First-principles data

Calculations on Al₅P₃As₂ [R3m, #160] with GFN1-xTB (tight binding) yield a bulk modulus K of 69 GPa.